First-principles data

According to r²SCAN+rVV10, the band of the bend of SiH bonded to three Si (4 modes per cell) at the reacting site before the step O-H* + O-MoO2Cl* → (O)2MoO2* + HCl (earlier: MoO2Cl2 binds at O-H and loses Cl as HCl) on Si(100)-(2×1) with coadsorbed OH and H (one pair per dimer, all OH along one edge of the dimer row) (1.2 nm² cell) has an ω_harm (intensity-weighted mean) of 616 cm⁻¹ and an ω_harm (D in place of H) of 458 cm⁻¹.
At the B3LYP-D4/C-PCM level, the SiO2 model cluster Si(OH)F2-OSiH3 at the first transition state of its silicon–oxygen bond cleavage by HF in aqueous medium (4 further explicit waters, etchant at 1 mol/L, associative path; at this point: Si-F forms and H transfer) shows a Si-O bond distance (bond to the leaving group) of 1.613 Å, an unsigned wavenumber of the imaginary mode of 205 cm⁻¹, a r(Si–F, forming) of 2.321 Å and an angle θ between the incipient bond and the bond to the leaving group (LG) of 80 degrees.
According to HSE06, an N dangling bond (backed by three Ga) near the interface of Al2SiO5 on GaN(0001) (1.1 Å into the GaN from interface 2, the N face, (000-1), of GaN against Al2SiO5, total charge 0, reaction: N• + H2 → N-H + H) (remark: one path at one site in one model; the dangling bond's spin starts on another atom; not checked against measurements) has a ΔE_rxn (separated reactants → separated products) of -0.33 eV.
According to RPBE ΔSCF on r²SCAN+rVV10 geometries, a surface Ni atom (bonded to 4 Si, and to C and Zn of the adsorbate; 0.3 Å above the adsorbate-free surface's top heavy atom) beside intact adsorbed ZnEt2 on clean NiSi(010) surface (indexed in Pnma with b as the shortest axis) (coverage 0.44 per nm²) (remark: its lab check passed, but had no case like this; the thin slab distorts; the surface is metastable, as it has a lower form; its calibration, in a metal, may not carry over; at best metastable, as a reacted form is lower) has an EB(Ni 2p3/2) (EF = 0, calibrated to one experimental line) of 853.05 eV.
According to PBEsol, Ar at the Cu(111)/TiN(111) coincidence interface with N-terminated TiN (one solute atom per 0.66 nm², matched at 4:3 surface cells, rotated by 30°, TiN strained by -2.4% and -2.4%) (remark: not checked against measurements; an idealized interface, with no sites tried inside the TiN) has an E_seg,min (from a bulk Cu substitutional site, negative if bound) of -0.62 eV.
According to HSE06, N_O defect near the interface between amorphous Al2O3 and the amorphous InGaZn4O7 beneath it (6.4 Å into the amorphous InGaZn4O7 from interface 1, at a site bonded to 1 Ga + 1 In + 2 Zn) (remark: one site in one model) has a total spin moment in charge state -1 of 0.00 μ_B, a shortest interatomic distance from the N atom to a bonded neighbour, Ga, charge state -1 of 1.922 Å and a partial charge of the nitrogen atom from intrinsic atomic orbitals, charge state -1 of -1.18 e.
At the r²SCAN on HSE06 geometries level, a K interstitial defect (K_{i}) in alpha-quartz SiO2 (space group P3_221) (charge 0, spin 1/2, about C1 symmetry) (remark: this charge is never the stable one) shows a combined contribution of all potassium atoms to the net spin magnetisation of 0.00 electrons, a combined contribution of all oxygen atoms to the net spin magnetisation of 0.41 electrons and a combined contribution of all silicon atoms to the net spin magnetisation of 0.59 electrons.
According to r²SCAN, an O atom (bonded to 3 Ga; 3.93 Å from the defect) at interstitial H (charge -1; as a hydroxyl; nearest metals Ga at 2.1 Å, Ga at 2.3 Å, In at 2.4 Å, Zn at 2.7 Å and Zn at 3.2 Å) in amorphous multicomponent oxide with In, Ga and Zn cations in a mole ratio of 2:3:1 (remark: such values missed their lab check; a learned potential made the glass; the structure isn't a minimum in HSE06; metals trap two of the electrons, and in HSE06 such forms are almost never as stable as charge +1) has a ¹⁷O quadrupole coupling constant (C_Q) of 5.11 MHz and an EFG asymmetry parameter η of 0.04.